Computed values

With rev-vdW-DF2, we obtain for the elementary step *SiBrCl₂ → *SiBrCl + *Cl over Sc/Si-terminated ScSi(010) (lattice parameters ordered c < a < b) (remark: not checked against measurements) a reaction energy (each species adsorbed separately) of -1.24 eV. With rev-vdW-DF2//r²SCAN+rVV10, we obtain for the etch step H(g) → H (on the site's neighbour Si), with none of the surface's bonds parted (the first reaction of H• near the Ge-Si back bond of (*Ge)(*Si)GeH2; once the site has reacted with 1 H2) on H-terminated Si₀.₅Ge₀.₅(100)-(2×1) with one H per dimer atom (near the site: one Si that starts bonded to Si at 2.35, Si at 2.37, Si at 2.38 and Ge at 2.39 Å, 1.22 nm² cell) (remark: not checked against measurements; one random arrangement of the alloy) a reaction energy (from the separated reactants to the product) of -0.89 eV.